Simulation summary

We ran LDA on Mn2Ta2O7 in Fd-3m (spins ferromagnetic) and found that its total magnetic moment per atom is 0.91 Bohr magnetons per atom.